Calculated properties

compound	space group	method	highest longitudinal-optic (LO) polar mode frequency [cm⁻¹]
natroxalate (Na2C2O4)	-	DFT-r2SCAN	1742
Hf2TiPt4Sb4	I-42m	DFT-r2SCAN	261